Simulation summary

Calculations on BN (Fm-3m) with hybrid DFT (HSE06) yield a density of 3.953 g/cm³, a mean distance to the nearest neighbour of 1.734 Å, a lattice constant a of 3.468 Å and a mean distance from the B site to its 6 nearest neighbours of 1.734 Å. When BN (hexagonal B12) is measured, the density is 2.25 g/cm³ (X-ray density).
With DFT (PBEsol), we obtain for Tl3Sr2BaS3Cl3 (Cm) (+2% biaxial (001) strain at constant perpendicular cell length) (remark: without LO-TO splitting) a highest zone-center phonon of 208 cm⁻¹.